## rhombohedral BiSbI6 (space group R3, No. 146), two-dimensional crystal, 3 layers
PBE+D3(BJ) results
cleaving energy: 0.23 J/m2

## (1 0 0)-oriented tetragonal PtSrGe3 surface (space group I4mm, No. 107), 9.0 Å film
r2SCAN results
workfunction: 4.05 eV

## trigonal VTiHfN3 (space group P3m1, No. 156)
PET-OMat-S (machine-learned potential) results
isotropic shear modulus μ (Hill approximation): 137.3 GPa
Young's modulus E in the Hill approximation: 345.4 GPa
c11: 390.5 GPa
c12: 132.9 GPa
c13: 171.2 GPa
c33: 414.7 GPa

## In3GaSe4 (space group P3m1), neutral Ga vacancy, 32-atom cell, from the pure elements
SevenNet-l3i5+D3(BJ) (machine-learned potential) results
formation enthalpy: 1.48 eV

## W2MoS5Se, neutral S-on-W antisite (next to 5 S and 1 Se) in a sheet, 27-atom cell
GFN1-xTB (tight binding) results
calculated ε(lowest unoccupied) − ε(highest occupied): 0.525 eV

## (0 1 0)-oriented orthorhombic Ta2O5 surface (space group Cmmm, No. 65), 12.9 Å film
LDA results
mean nearest-neighbour distance: 1.921 Å
slab thickness between the outermost nuclei: 10.94 Å
minimum nearest-neighbour distance: 1.872 Å

## monoclinic Sn2PbO3 (space group P2_1/m, No. 11), two-dimensional crystal, 2 layers
r²SCAN+rVV10 results
valence band maximum below the vacuum level: 4.33 eV

## (10-10)-oriented hexagonal TaN surface (space group P6_3/mmc, No. 194), 5.0 Å film
PBEsol results
surface energy σ: 2.37 J/m2